DFT results

initially bare rutile SnO2(110), after replacing 7.0 O per nm² by S, reaction O(surface) + H2S(g) → S(surface) + H2O(g), cell area 1.29 nm² | RPBE//r2SCAN+rVV10 (remark: not checked against measurements; sensitive to the slab's thickness) | mean reaction energy between zero coverage and this coverage -0.25 eV | mean reaction energy between 4.7 nm⁻² and this coverage -0.02 eV
hydroxylated m-ZrO₂ (001) surface, bridging OH density 7.5 nm⁻², following replacement of 5.6 OH nm⁻² by F, reaction OH(surface) + 1/2 F2(g) → F(surface) + 1/2 O2(g) + 1/2 H2(g), cell area 1.07 nm² | HSE06//r2SCAN+rVV10 (remark: not checked against measurements) | mean reaction energy between zero coverage and this coverage -0.74 eV
Ru(101̄0) slab, initially bare, with I surface coverage of 4.4 atoms per square nanometre, reaction HI(g) → I(surface) + 1/2 H2(g), cell area 0.92 nm² | RPBE//r2SCAN+rVV10 (remark: r2SCAN+rVV10 missed its lab check; r2SCAN+rVV10's magnetism here may be an artefact) | mean reaction energy between zero coverage and this coverage -1.87 eV
initially bare (001)-oriented monoclinic WO₃ with 3.7 × 10¹⁴ S atoms/cm² incorporated in place of O, reaction O(surface) + 1/2 S2(g) → S(surface) + 1/2 O2(g), cell area 1.08 nm² | rev-vdW-DF2//r2SCAN+rVV10 (remark: not checked against measurements) | mean reaction energy between zero coverage and this coverage 1.74 eV
initially bare hexagonal La2O3(0001), after replacing 0.8 O per nm² by 2 F each, reaction O(surface) + F2(g) → 2 F(surface) + 1/2 O2(g), 1.20 nm² cell | r2SCAN+rVV10 (remark: not checked against measurements) | mean reaction energy between zero coverage and this coverage -5.60 eV
Au(100) slab, initially bare, with H surface coverage of 8.9 atoms per square nanometre, reaction H(g) → H(surface), cell area 1.34 nm² | r2SCAN+rVV10 (remark: this method missed its lab check) | mean reaction energy between zero coverage and this coverage -2.31 eV
S-adsorbed TiN(100) (θ = 2.8 S/nm², initially adsorbate-free surface), reaction S(g) → S(surface), cell area 0.71 nm² | RPBE//r2SCAN+rVV10 (remark: not checked against measurements; a rebuilt layer, which a real surface needn't reach) | mean reaction energy between zero coverage and this coverage -3.45 eV
Cl-adsorbed ZrN(100) (θ = 1.2 Cl/nm², initially adsorbate-free surface), reaction Cl(g) → Cl(surface), cell area 0.84 nm² | RPBE//r2SCAN+rVV10 (remark: not checked against measurements) | mean reaction energy between zero coverage and this coverage -4.23 eV
OH-terminated Si(111) (one OH per top Si) with 7.8 OH per nm² replaced by Cl, reaction OH(surface) + 1/2 Cl2(g) → Cl(surface) + 1/2 O2(g) + 1/2 H2(g), cell area 1.15 nm² | r2SCAN+rVV10 (remark: this method missed its lab check on metals) | mean reaction energy between zero coverage and this coverage 1.39 eV
initially clean cubic TaN(100) after adsorption of 10.4 F atoms per nm², reaction 1/2 F2(g) → F(surface), cell area 0.77 nm² | rev-vdW-DF2//r2SCAN+rVV10 (remark: not checked against measurements; r2SCAN+rVV10's magnetism here may be an artefact; the starting surface has a lower form) | mean reaction energy between zero coverage and this coverage -4.41 eV | mean reaction energy between 7.8 nm⁻² and this coverage -4.28 eV
initially bare Ir(111), after adsorbing 5.2 O per nm², reaction H2O(g) → O(surface) + H2(g), 0.76 nm² cell | r2SCAN+rVV10 (remark: this method missed its lab check) | mean reaction energy between zero coverage and this coverage 0.59 eV
partially F-exchanged GaN(101̄0) (2.0 OH per nm² replaced by F), originally with one OH on each top Ga and one H on each top N, reaction OH(surface) + HF(g) → F(surface) + H2O(g), cell area 0.99 nm² | rev-vdW-DF2//r2SCAN+rVV10 (remark: not checked against measurements) | mean reaction energy between zero coverage and this coverage -0.23 eV | mean reaction energy between 1.0 nm⁻² and this coverage -0.24 eV
O-adsorbed InP(110) (θ = 8.2 O/nm², initially adsorbate-free surface), reaction H2O(g) → O(surface) + H2(g), cell area 1.47 nm² | HSE06//r2SCAN+rVV10 (remark: r2SCAN+rVV10 missed its lab check on metals; a rebuilt layer, which a real surface needn't reach) | mean reaction energy between zero coverage and this coverage -0.33 eV
Pd(111) slab, initially bare, with Cl surface coverage of 11.4 atoms per square nanometre, reaction Cl(g) → Cl(surface), cell area 0.79 nm² | r2SCAN+rVV10 (remark: this method missed its lab check; a rebuilt layer, which a real surface needn't reach; its electronic state is in doubt; r2SCAN+rVV10's magnetism here may be an artefact) | mean reaction energy between zero coverage and this coverage -2.76 eV
Mo(211) slab, initially bare, with N surface coverage of 12.4 atoms per square nanometre, reaction 1/2 N2(g) → N(surface), cell area 0.97 nm² | rev-vdW-DF2//r2SCAN+rVV10 (remark: r2SCAN+rVV10 missed its lab check; a rebuilt layer, which a real surface needn't reach; r2SCAN+rVV10's magnetism here may be an artefact) | mean reaction energy between zero coverage and this coverage -1.50 eV | mean reaction energy between 8.3 nm⁻² and this coverage -1.32 eV
initially bare NbN(100), after replacing 10.3 N per nm² by 3 F each, reaction N(surface) + 3 HF(g) → 3 F(surface) + NH3(g), 0.78 nm² cell | rev-vdW-DF2//r2SCAN+rVV10 (remark: not checked against measurements; a rebuilt layer, which a real surface needn't reach; the slab may be too thin) | mean reaction energy between zero coverage and this coverage -2.12 eV | mean reaction energy between 7.7 nm⁻² and this coverage -0.82 eV
initially bare Ag(111), after adsorbing 13.9 F per nm², reaction HF(g) → F(surface) + 1/2 H2(g), 0.86 nm² cell | r2SCAN+rVV10 (remark: this method missed its lab check; a rebuilt layer, which a real surface needn't reach) | mean reaction energy between zero coverage and this coverage 0.26 eV
Br-adsorbed GaAs(110) (θ = 1.5 Br/nm², initially adsorbate-free surface), reaction 1/2 Br2(g) → Br(surface), cell area 1.35 nm² | RPBE//r2SCAN+rVV10 (remark: r2SCAN+rVV10 missed its lab check on metals) | mean reaction energy between zero coverage and this coverage -1.00 eV
β-Si₃N₄(101̄0) terminated with 4.5 NH₂ and 4.5 NH per nm², at an adsorbed HF coverage of 1.5 per nm², reaction HF(g) → HF(surface, split or whole), cell area 1.32 nm² | rev-vdW-DF2//r2SCAN+rVV10 (remark: not checked against measurements) | mean reaction energy between zero coverage and this coverage -1.51 eV | mean reaction energy between 0.8 nm⁻² and this coverage -1.52 eV
W(110) slab, initially bare, with Br surface coverage of 7.1 atoms per square nanometre, reaction HBr(g) → Br(surface) + 1/2 H2(g), cell area 0.85 nm² | RPBE//r2SCAN+rVV10 (remark: r2SCAN+rVV10 missed its lab check) | mean reaction energy between zero coverage and this coverage -1.42 eV
Co(0001) slab, initially bare, with Cl surface coverage of 4.8 atoms per square nanometre, reaction Cl(g) → Cl(surface), cell area 0.63 nm² | rev-vdW-DF2//r2SCAN+rVV10 (remark: r2SCAN+rVV10 missed its lab check) | mean reaction energy between zero coverage and this coverage -3.77 eV
Ge(100)-(2×1), with one H on each dimer atom, after replacing 4.7 H per nm² by Cl, reaction H(surface) + 1/2 Cl2(g) → Cl(surface) + 1/2 H2(g), 1.28 nm² cell | RPBE//r2SCAN+rVV10 (remark: r2SCAN+rVV10 missed its lab check on metals) | mean reaction energy between zero coverage and this coverage -1.38 eV
hydroxyl-terminated MgO(111) slab with 13.1 bridging OH per nm², modified by substituting Br for 9.8 OH per nm², reaction OH(surface) + HBr(g) → Br(surface) + H2O(g), cell area 0.92 nm² | RPBE//r2SCAN+rVV10 (remark: not checked against measurements; a rebuilt layer, which a real surface needn't reach) | mean reaction energy between zero coverage and this coverage 0.19 eV | mean reaction energy between 6.6 nm⁻² and this coverage 0.17 eV
restructured C54 TiSi₂(001) with 23.0 O nm⁻² adsorbed on the initially bare surface, reaction O(g) → O(surface), cell area 1.57 nm² | rev-vdW-DF2//r2SCAN+rVV10 (remark: not checked against measurements; a rebuilt layer, which a real surface needn't reach) | mean reaction energy between zero coverage and this coverage -7.24 eV